crystal & system & method & remark & energy relative to O on the surface [eV] \\
\hline
atomic oxygen occupying a subsurface interstice of the stepped Rh(211) facet & least strongly bound atom of the O adlayer (9.9 nm⁻², 7 per cell), lowest-energy site at a depth of 2.15 to 4.3 Å, other adatoms remaining on the surface & RPBE on rescaled rev-vdW-DF2 geometries & the same calculation in rev-vdW-DF2 missed its lab check on pure metals & 1.96 \\